First-principles data

formula  case  functional  remark  shortest Cl_ads–Ta_surf bond distance [Å]
InCl3/c-TaN(100), clean surface, distorted  intact molecule, surface coverage 0.65 nm^-2  rev-vdW-DF2  partly dissociated, with a bond stretched by over 18%; the thin slab distorts; the surface is metastable, as it has a lower form; at best metastable, as a reacted form is lower in r2SCAN+rVV10  2.47